First-principles data

At the DFT (PBEsol) level, the (10-15) twin boundary in WC-type TaN (remark: not checked against measurements) shows a grain boundary energy of 2.572 J/m². According to DFT (r2SCAN), the Σ51 (117)[1-10] symmetric tilt grain boundary in fcc Au (remark: this method missed its lab check) has a grain boundary energy of 0.342 J/m² and an excess volume per area of 0.30 Å. According to DFT (r2SCAN), the Σ73 (661)[1-10] symmetric tilt grain boundary in fcc Cu (remark: this method missed its lab check; may include another fault beside the boundary) has a grain boundary energy of 0.697 J/m² and an excess volume per area of 0.21 Å. According to DFT (PBEsol), the (323) twin boundary in θ-CuAl2 (remark: not checked against measurements; sensitive to the k-points) has a grain boundary energy of 0.423 J/m². At the DFT (r2SCAN) level, the Σ13 (320)[001] symmetric tilt grain boundary in bcc W (remark: this method missed its lab check) shows a grain boundary energy of 2.547 J/m² and an excess volume per area of 0.25 Å. At the DFT (PBEsol) level, the [010](201) symmetric tilt grain boundary in C11b-type MoSi₂ (remark: not checked against measurements) shows a grain boundary energy of 2.104 J/m². At the RPBE level, the Σ19 (331)[11̄0] symmetric tilt grain boundary in fcc Ir (remark: the same calculation in r2SCAN missed its lab check) shows a grain boundary energy of 1.303 J/m². According to hybrid DFT (HSE06), the Σ83 (735)[11-2] symmetric tilt grain boundary in diamond-cubic Ge (remark: not checked against measurements; may depend on the cell's size) has a grain boundary energy of 0.792 J/m². At the DFT (PBEsol) level, the Σ5 (430)/(100)[001] asymmetric tilt grain boundary in CsCl-type IrAl (remark: not checked against measurements) shows a grain boundary energy of 1.488 J/m². According to DFT (PBEsol), the Σ35 (513)[11-2] symmetric tilt grain boundary in rock-salt TiC (remark: not checked against measurements) has a grain boundary energy of 2.336 J/m². At the DFT (PBEsol) level, the Σ19 (331)[11̄0] symmetric tilt grain boundary in fcc Rh (remark: the same calculation in r2SCAN missed its lab check) shows a grain boundary energy of 1.444 J/m². According to RPBE, the twin boundary on (112) in MnP-type NiSi (remark: not checked against measurements) has a grain boundary energy of 0.780 J/m². According to DFT (r2SCAN), the Fe (bcc) Sigma 11 CSL grain boundary (symmetric tilt, plane (332), rotation axis [11̄0]) (remark: this method missed its lab check; r2SCAN probably overstates its magnetism) has a grain boundary energy of 1.194 J/m² and an excess volume per area of 0.20 Å. According to DFT (r2SCAN), the Σ3 (775̄)_1/(1̄ 1̄ 11)_2 ATGB (rotation axis [11̄0]) in diamond-cubic Si (remark: not checked against measurements; a lower structure may exist; may depend on the cell's size) has a grain boundary energy of 0.878 J/m² and an excess volume per area of 0.29 Å. At the DFT (PBEsol) level, the Σ7 (321)[-111] symmetric tilt grain boundary in rock-salt MgO (remark: not checked against measurements) shows a grain boundary energy of 2.400 J/m². According to RPBE, the Σ5 (430)/(100)[001] asymmetric tilt grain boundary in bcc Nb (remark: the same calculation in r2SCAN missed its lab check; may depend on the cell's size) has a grain boundary energy of 1.224 J/m².